First-principles data

rev-vdW-DF2 predicts that BNI (space group Cmc21, no. 36) has a net moment of 0.0 μB/atom. r²SCAN+D4 gives GaPH3Cl3 (space group P63mc) a net moment of 0.0 μB/atom. r²SCAN+rVV10 gives KSiF5·H2O (space group Cm) a net moment of 0.0 μB/atom. DFT (PBE) predicts that KFeO2 (potassium ferrite) (space group Pna21, no. 33) has a net moment of 0.0 μB/atom. r2SCAN meta-GGA predicts that Rh2As (space group Pnma, no. 62) has a net moment of 0.0 μB/atom. r2SCAN meta-GGA predicts that PtBe3 (space group I4/mmm) has a net moment of 0.0 μB/atom. DFT (PBE) predicts that Fe3SnC (space group Pm-3m, no. 221) has a net moment of 0.0 μB/atom. r2SCAN meta-GGA gives SrAu5 (space group P6/mmm, no. 191) a net moment of 0.0 μB/atom.